Calculations on the Ta-V-W compound TaV$_5$W$_2$ [I4/mmm, No. 139] with r2SCAN yield a volume of 14.5 A^3/atom.